Calculated properties

* YAl<sub>3</sub>O<sub>6</sub> (space group R3, No. 146): TPSS (remark: doubtful) directionally averaged hole effective mass (harmonic mean) 1.043 mₑ
* Pb2STe (space group Pmm2), +3% biaxial strain in the (100) plane, other dimensions held: GLLB-SC directionally averaged hole effective mass (harmonic mean) 0.194 mₑ
* Cd<sub>3</sub>SeTe<sub>2</sub> (space group Cm, No. 8), -0.5% uniaxial strain parallel to [001]: DFT-PBEsol (remark: doubtful: the differences between the cells may be largely numerical noise or rounding) directionally averaged hole effective mass (harmonic mean) 0.127 mₑ
* Sn<sub>2</sub>GeSe<sub>6</sub> (space group P-31m, No. 162): r2SCAN+D3(BJ) directionally averaged hole effective mass (harmonic mean) 0.405 mₑ
* ordered Si<sub>0.5</sub>Ge<sub>2.5</sub>P<sub>4</sub> (space group Pm, No. 6): LAK (remark: doubtful: the gap is so narrow that the bands may be inverted) directionally averaged hole effective mass (harmonic mean) 0.655 mₑ
* Pb2TiZrO6 (space group Pmm2): DFT-PBE (remark: doubtful) directionally averaged hole effective mass (harmonic mean) 0.506 mₑ
* KNbO3 (space group P4mm), -0.75% uniaxial strain along [110]: WC (remark: doubtful) directionally averaged hole effective mass (harmonic mean) 1.450 mₑ
* beta-bismuth monoiodide: r2SCAN+D3(BJ) directionally averaged hole effective mass (harmonic mean) 0.504 mₑ
* half-Heusler TaFeSb (space group F-43m): GLLB-SC directionally averaged hole effective mass (harmonic mean) 0.965 mₑ
* HfZr<sub>2</sub>O<sub>6</sub> (space group P-3m1, No. 164), external pressure of 4 GPa: DFT-PBEsol directionally averaged hole effective mass (harmonic mean) 0.700 mₑ
* MgPb4S3Se2 (space group Cm), +3% shear strain between [001] and [010]: DFT-PBEsol directionally averaged hole effective mass (harmonic mean) 0.211 mₑ
* SrSc<sub>2</sub>ZrO<sub>6</sub> (space group P2<sub>1</sub>/c, No. 14): DFT-PBEsol directionally averaged hole effective mass (harmonic mean) 2.445 mₑ
* La4Y2O9 (space group C2/m): DFT-PBEsol directionally averaged hole effective mass (harmonic mean) 1.769 mₑ
* Na3OCl (space group Pm-3m), -1% biaxial strain in the (111) plane: TASK directionally averaged hole effective mass (harmonic mean) 3.094 mₑ
* SbFeO<sub>3</sub> (space group R3m, No. 160), +1.5% strain along [0001], no Poisson relaxation: r2SCAN+rVV10 directionally averaged hole effective mass (harmonic mean) 1.409 mₑ, max. atomic spin moment m<sub>s</sub> 3.980 μ_B
* WMo2O6 (space group P3m1): rev-vdW-DF2 directionally averaged hole effective mass (harmonic mean) 0.509 mₑ
* LaScO3 (space group P3m1): DFT (LDA) directionally averaged hole effective mass (harmonic mean) 2.018 mₑ
* silver sulfide (Ag<sub>2</sub>S) (space group Pn-3m, No. 224): DFT-r2SCAN directionally averaged hole effective mass (harmonic mean) 0.632 mₑ; vs experiment: Ag2S (β): hole mass = 0.23 m_e
* AlTaO4 (space group C2/m): DFT-PBEsol directionally averaged hole effective mass (harmonic mean) 2.629 mₑ
* NaScSe<sub>2</sub>O<sub>6</sub> (space group Pnma, No. 62), applied [010]–[100] shear of +4.5%: DFT-r2SCAN (remark: doubtful: the cells may differ in a second way, such as a distortion that only some of them made, so their differences needn't come from the stated change) directionally averaged hole effective mass (harmonic mean) 1.941 mₑ, E<sub>strain</sub> -1.169 meV atom⁻¹
* zirconium silicate (ZrSiO<sub>4</sub>) (space group F-43m, No. 216): DFT-r2SCAN (remark: doubtful) directionally averaged hole effective mass (harmonic mean) 2.148 mₑ
* CaCH<sub>2</sub>O<sub>3</sub>Cl (space group C2/m, No. 12), +1% equibiaxial strain in (001): DFT (LDA) directionally averaged hole effective mass (harmonic mean) 2.774 mₑ
* ordered InGa<sub>0.5</sub>Al<sub>0.5</sub>O<sub>3</sub> (space group P-6m2, No. 187), +2.4% uniaxial strain parallel to [0001]: DFT-PBEsol (remark: doubtful) directionally averaged hole effective mass (harmonic mean) 2.005 mₑ
* ordered WSe<sub>1.25</sub>Te<sub>0.75</sub> (space group P3m1, No. 156), -0.75% uniaxial strain parallel to [1-100]: PBE+D3(BJ) (remark: doubtful: the gap is so narrow that the bands may be inverted) directionally averaged hole effective mass (harmonic mean) 1.190 mₑ
* ordered Ba<sub>0.5</sub>Sr<sub>0.5</sub>ZnOS (space group Amm2, No. 38): DFT-PBEsol directionally averaged hole effective mass (harmonic mean) 0.642 mₑ
* ScYAlN<sub>3</sub> (space group I4mm, No. 107): DFT-PBE directionally averaged hole effective mass (harmonic mean) 0.410 mₑ
* PbHg<sub>5</sub>S<sub>6</sub> (space group Pm, No. 6): DFT-r2SCAN (remark: doubtful) directionally averaged hole effective mass (harmonic mean) 1.348 mₑ
* Si<sub>4</sub>N<sub>4</sub>SO (space group Cm, No. 8): SCAN (remark: doubtful) directionally averaged hole effective mass (harmonic mean) 2.215 mₑ
* BiSbSe<sub>3</sub> (space group C2/m, No. 12): r2SCAN+D3(BJ) (remark: doubtful: the gap is so narrow that the bands may be inverted) directionally averaged hole effective mass (harmonic mean) 0.286 mₑ
* ordered Cd<sub>0.5</sub>Zn<sub>0.5</sub>S (space group P3m1, No. 156), +1.5% strain along [1-100], no Poisson relaxation: GLLB-SC directionally averaged hole effective mass (harmonic mean) 0.567 mₑ
* ordered Hf<sub>0.5</sub>Zr<sub>0.5</sub>S<sub>1.5</sub>Se<sub>0.5</sub> (space group P3m1, No. 156), +2% uniaxial strain parallel to [0001]: DFT (LDA) (remark: doubtful: the gap is so narrow that the bands may be inverted) directionally averaged hole effective mass (harmonic mean) 0.274 mₑ
* GeSi7C8 (space group R3m), -3% uniaxial strain along [0001], other dimensions held: DFT-PBE directionally averaged hole effective mass (harmonic mean) 0.594 mₑ, E<sub>strain</sub> 16.36 meV atom⁻¹, uniaxial normal stress (compression negative) -16.55 GPa